First-principles data

HSE06 predicts that the N–Y complex (N<sub>O</sub>–Y<sub>Hf</sub>) in monoclinic hafnia (charge +3, spin 1/2, on the O site with 3 Hf at a mean 2.08 Å, about C1 symmetry, nucleus: O with 4 Hf at 2.12 to 2.26 Å, 2.53 Å from the atom with the most spin) has a N<sub>p</sub>↑ − N<sub>p</sub>↓ in the atom's PAW sphere of 0.014 electrons.
HSE06 predicts that C on Al's site next to Hf on Al's site in alpha-Al2O3 (R-3c) (charge +1, spin 1/2, about C3 symmetry, nucleus: O with 4 Al at 1.84 to 2.00 Å, 3.86 Å from the atom with the most spin, mean of 3 alike) (remark: this charge is never the stable one) has a N<sub>p</sub>↑ − N<sub>p</sub>↓ in the atom's PAW sphere of 0.003 electrons.
HSE06 gives vanadium (V, which isn't a vacancy) on Zr's site in monoclinic ZrO2 (P21/c) (charge -2, spin 3/2, about C1 symmetry, nucleus: O with 2 Zr at 1.99 to 2.08 Å and 1 V at 2.17 Å, 2.17 Å from the atom with the most spin) a N<sub>p</sub>↑ − N<sub>p</sub>↓ in the atom's PAW sphere of -0.005 electrons.
HSE06 predicts that substitutional K on the Ga site in beta-gallium(III) oxide (C2/m, No. 12) (charge +1, spin 3/2, on the Ga site with 4 O at a mean 1.84 Å, about C1 symmetry, nucleus: O with 3 Ga at 1.86 to 1.99 Å, 5.31 Å from the atom with the most spin) (remark: a lower, rearranged state exists) has a N<sub>p</sub>↑ − N<sub>p</sub>↓ in the atom's PAW sphere of 0.261 electrons.